crystal	space group	case	method	remark	result
monoclinic Tl2ZrSe3	P2_1/m	neutral Zr vacancy defect, 24-atom supercell, referenced to the pure elements	OFR2	doubtful: it includes the strain energy of another functional's geometry	E_form 6.70 eV
trigonal ordered Hf0.25Zr0.75Sb0.5As0.5	P3m1	neutral O interstitial, simulation box of 32 atoms	HSE06	-	DOS near EF (about ±0.4 eV) 0.269 states/eV per atom
Nb4Au	C2/m	(001) surface, 21.7 Å film	HSE06	-	DOS near EF (about ±0.2 eV) 0.688 states/eV per atom
BaVNiP2	I-4m2	-	r2SCAN	-	aggregate shear-wave velocity VS 2.915 km/s; Debye temperature derived from elastic moduli 358.4 K
tetragonal Mg6CuZn	I4/mmm	(100) facet, t_film = 11.0 Å	EV93	-	electron work function 3.58 eV
MnFe7	I4/mmm	-	r2SCAN	-	DOS near EF (about ±0.2 eV) 0.704 states/eV per atom; spin polarization ratio near the Fermi energy -65.19 %; largest local spin magnetic moment μ_spin 3.508 Bohr magnetons
tetragonal LaYMg2Cd4	P4/mmm	-	vdW-DF-cx	doubtful: it includes the strain energy of another functional's geometry	excess enthalpy over a mechanical mixture of P4/mmm LaYCd6 and P4/mmm LaYMg6 -96.65 meV/atom
In7GaSe5S3	Pm	-	rVV10	-	formation enthalpy -0.53 eV per atom
triclinic LaFeAl11	P-1	neutral La-on-Al antisite (next to 8 Al and 1 Fe), 26-atom supercell, referenced to the pure elements	PET-MAD-S 1.6 (machine-learned potential)	-	E_form 1.65 eV
Sr2LaCoMnO7	I4mm	F substituting for O (next to 1 Co and 1 Mn), 1 in 28	r2SCAN	doubtful: it includes the strain energy of another functional's geometry	energy of substitution -1.94 eV
orthorhombic ordered YGa1.5Al1.5	Pmmm	neutral Ga-on-Y antisite, simulation box of 32 atoms	N12-SX	-	DOS near EF (about ±0.4 eV) 0.314 states/eV per atom
In3GaAl2Sb6	P2	Zn substituting for Al, 1 in 4	HSE06	-	calculated width of the largest electronic gap close to EF 0.762 eV; calculated HOMO-LUMO energy gap ΔEHL 0.000 eV
tetragonal ordered Hf0.75Ti0.25N	P4/mmm	O dopant on a N site (next to 2 Hf and 4 Ti), 1-in-16 replacement	PBEsol	-	energy of substitution -1.49 eV
Ag2CdSiS4	Pmn21	Sn substituting for Si, 1 in 4	HSE06	-	unit-cell parameter a 7.794 Å; lattice parameter b 7.121 Å; lattice constant c 6.653 Å; doped-site bond distance d_avg, averaged over the 4 nearest neighbours 2.396 Å; atomic volume change ΔΩ/Ω0 2.509 %
tetragonal AuSn3Sb2	I4/mmm	neutral Sb vacancy defect, simulation box of 30 atoms	HSE06	-	DOS near EF (about ±0.4 eV) 0.395 states/eV per atom
Li2PdI6	-	Mg dopant on a Li site in a sheet, 1-in-8 replacement	HISS	-	E_vac − E_VBM 5.98 eV